- Hf0.5Zr0.5O2 with the monoclinic P21/c structure, La acceptors on 12.5% of the cation sublattice, O-site vacancies (3.12%) providing charge compensation, polar-phase (111) in-plane lattice, ε_∥ = +2%, this phase in its lowest-energy epitaxial orientation, single quasirandom Hf14Zr14La4O62 supercell: DFT (LDA) (remark: not checked against measurements) shortest pseudocubic lattice parameter 5.007 Å, intermediate pseudocubic lattice parameter 5.132 Å, pseudocubic long-axis length 5.321 Å